{"compound": "Fr4 Na4 Se3 Te1", "space_group": "I4mm", "method": "r2SCAN+D4", "remark": "doubtful: it includes the strain energy of another functional's geometry", "FrNaTe–FrNaSe mixing energy (P4/nmm endmembers as reference) [meV atom⁻¹]": 8.830}